| Compound | Symmetry | Functional | Size of the Ir NMR quadrupolar coupling C_Q [MHz] | Maximum iridium nuclear quadrupole resonance (NQR) frequency [MHz] |
|---|---|---|---|---|
| orthorhombic IrNiO4 | Cmmm, No. 65 | r2SCAN+U | 572 | 325 |